Formula	Symmetry	System	Method	Vacuum work function [eV]
Ga₃Nb₅	-	slab cut parallel to the (101) plane, ~11 Å thick, outermost Nb replaced by Ta	HISS	4.24
(010)-oriented Hf₃P surface	Cmcm	15.4-Å-thick slab	DFT-PBEsol	4.12
Sc4Rh5In	P4/mmm	(110) surface, 9.1 Å film	DFT-PBEsol	4.19
Nb3V3Pt2	R32	(10-10) surface, 10.1 Å film	N12	3.78
AgCaPdSi₂	-	slab cut parallel to the (100) plane, slab thickness of about 10 Å	DFT-r2SCAN	4.14
(112̄0)-oriented Gd₂Tl surface	P6₃/mmc	5.4-Å-thick slab	HISS	3.26
MnIr5	Cmmm	(010) surface, 17.0 Å film	DFT-PBEsol	5.44
RhRuTiZn	-	slab cut parallel to the (110) plane, ~8 Å thick, outermost Rh replaced by Pd	vdW-DF-cx	4.23